Computed values

Within DFT (PBEsol), tetragonal Ta2CrRu [P4/mmm] is found to have a ΔE_f of -0.28 eV atom⁻¹.
cubic PtAgCu2 [Fm-3m] was studied in TM, where its ΔE_f equals -0.04 eV atom⁻¹.
cubic Ca2ZrMnO6 [Fm-3m] was studied in hybrid DFT (HSE06) (remark: not the ground state), where its ΔE_f equals -2.79 eV atom⁻¹.
Within hybrid DFT (HSE06), PdTl2Br6 [Fm-3m] is found to have a ΔE_f of -0.68 eV atom⁻¹.
Within MACE-MPA-0 (machine-learned potential), rhombohedral Ag2SrCdCl6 [R3] is found to have a ΔE_f of -1.34 eV atom⁻¹.
Within DFT (r2SCAN), rhombohedral ZnSnTe2 [R-3m] is found to have a ΔE_f of -0.23 eV atom⁻¹.
Within PET-OMat-S (machine-learned potential), tetragonal TiSi3C4 [P-4m2] is found to have a ΔE_f of -0.15 eV atom⁻¹.
rhombohedral Mg2Zn2S3Te [R3m] was studied in DFT (LDA), where its ΔE_f equals -0.94 eV atom⁻¹.
Within DFT (LDA), monoclinic RbO2Cl [C2/c] (remark: doubtful: it includes the strain energy of another functional's geometry) is found to have a ΔE_f of -0.95 eV atom⁻¹.
Within r²SCAN+rVV10, Ca8SnGeP2 [I4/mmm] (remark: doubtful: it includes the strain energy of another functional's geometry) is found to have a ΔE_f of -0.88 eV atom⁻¹.
Within DFT (r2SCAN), trigonal CoPdSn2 [P-3m1] is found to have a ΔE_f of -0.17 eV atom⁻¹.
tetragonal Ag2HfZn3 [P4/mmm] was studied in PET-MAD-S 1.6 (machine-learned potential) (remark: doubtful: it relaxed to a cell whose proportions differ from the given one's by over 8%), where its ΔE_f equals -0.12 eV atom⁻¹.